When H interstitial in an amorphous Ga-Zn mixed oxide (Ga:Zn = 1:5 by moles of metal) (charge -1, H bonded to an O whose Zn neighbours lie at 2.05, 2.13, 2.47 Å, next O at 2.69 Å from the H) is calculated with r²SCAN (remark: a learned potential made the glass; this method's wavenumbers just missed their lab check), the ν_O-H (harmonic) is 3732 cm-1, the O–H bond length is 0.965 Å and the Bader charge on H is 0.54 e.
When a surface Ni atom (bonded to H and 4 Si, and to Si of the adsorbate; 0.1 Å above the adsorbate-free surface's top heavy atom) beside reacted trisilylamine (split into H7NSi3 (on Ni and Si), H (on Si) and H (on Ni)) on clean NiSi(010) slab (Miller indices referred to the Pnma cell with b shortest) (adsorption density 0.89 nm⁻²) is calculated with RPBE ΔSCF on r2SCAN+rVV10 geometries (remark: its lab check passed, but had no case like this; the thin slab distorts; the surface is metastable, as it has a lower form; its calibration, in a metal, may not carry over; other products may be lower), the binding energy Eb of the nickel 2p3/2 level with respect to the Fermi energy after calibration to one experimental line is 853.19 eV.